[r²SCAN+rVV10] amorphous Sn–Zn–Zr–In–O (19.1 at.% Sn, 10.9 at.% Zn, 4.1 at.% Zr, 3.4 at.% In and 62.5 at.% O) (remark: a learned potential made the glass; this method failed its lab check; its conductivities tend to be low): Allen–Feldman (AF) thermal conductivity at T = 300 K = 0.844 W m⁻¹ K⁻¹, Dth at 300 K = 0.334 mm²/s
[r²SCAN+rVV10] amorphous Sb56Se44 (remark: a learned potential made the glass; this method failed its lab check; its conductivities tend to be low): Allen–Feldman (AF) thermal conductivity at T = 300 K = 0.170 W m⁻¹ K⁻¹, Dth at 300 K = 0.130 mm²/s
[r²SCAN+rVV10] amorphous Zr62Ba38 oxide (remark: a learned potential made the glass; this method failed its lab check; its conductivities tend to be low): Allen–Feldman (AF) thermal conductivity at T = 300 K = 0.626 W m⁻¹ K⁻¹, Dth at 300 K = 0.311 mm²/s
[r²SCAN+rVV10] amorphous SnGeTeSe (atomic ratio Sn:Ge:Te:Se = 13:48:23:16) (remark: a learned potential made the glass; this method failed its lab check; its conductivities tend to be low): Allen–Feldman (AF) thermal conductivity at T = 300 K = 0.196 W m⁻¹ K⁻¹, Dth at 300 K = 0.139 mm²/s
[r²SCAN+rVV10] amorphous Ge50Si11Sb9S30 (remark: a learned potential made the glass; this method failed its lab check; its conductivities tend to be low): Allen–Feldman (AF) thermal conductivity at T = 300 K = 0.237 W m⁻¹ K⁻¹, Dth at 300 K = 0.156 mm²/s
[r²SCAN+rVV10] amorphous BN:H (46 at.% B, 27 at.% N and 27 at.% H, 2.744 g/cc) (remark: a learned potential made the glass; the glass is under strong stress; this method failed its lab check; its conductivities tend to be low): Allen–Feldman (AF) thermal conductivity at T = 300 K = 1.88 W m⁻¹ K⁻¹, Dth at 300 K = 0.768 mm²/s
[r²SCAN+rVV10] amorphous SbTeSe (atomic ratio Sb:Te:Se = 24:39:37) (remark: a learned potential made the glass; this method failed its lab check; its conductivities tend to be low): Allen–Feldman (AF) thermal conductivity at T = 300 K = 0.154 W m⁻¹ K⁻¹, Dth at 300 K = 0.126 mm²/s
[r²SCAN+rVV10] amorphous In–Hf–Zn–O (22.5 at.% In, 9.9 at.% Hf, 7.1 at.% Zn and 60.6 at.% O) (remark: a learned potential made the glass; this method failed its lab check; its conductivities tend to be low): Allen–Feldman (AF) thermal conductivity at T = 300 K = 0.783 W m⁻¹ K⁻¹, Dth at 300 K = 0.311 mm²/s
[r²SCAN+rVV10] amorphous Ti–Nb–Lu–O (20.3 at.% Ti, 7.9 at.% Nb, 4.6 at.% Lu and 67.2 at.% O) (remark: a learned potential made the glass; this method failed its lab check; its conductivities tend to be low): Allen–Feldman (AF) thermal conductivity at T = 300 K = 0.932 W m⁻¹ K⁻¹, Dth at 300 K = 0.372 mm²/s
[r²SCAN+rVV10] amorphous La–Al–O–N (27.7 at.% La, 17.7 at.% Al, 27.9 at.% O and 26.8 at.% N) (remark: a learned potential made the glass; this method failed its lab check; its conductivities tend to be low): Allen–Feldman (AF) thermal conductivity at T = 300 K = 0.714 W m⁻¹ K⁻¹, Dth at 300 K = 0.355 mm²/s
[r²SCAN+rVV10] amorphous Si92B8 oxide (remark: a learned potential made the glass; the cells have voids; this method failed its lab check; its conductivities tend to be low): Allen–Feldman (AF) thermal conductivity at T = 300 K = 0.928 W m⁻¹ K⁻¹, Dth at 300 K = 0.579 mm²/s
[r²SCAN+rVV10] amorphous Ge20Te52S28 (remark: a learned potential made the glass; this method failed its lab check; its conductivities tend to be low): Allen–Feldman (AF) thermal conductivity at T = 300 K = 0.129 W m⁻¹ K⁻¹, Dth at 300 K = 0.108 mm²/s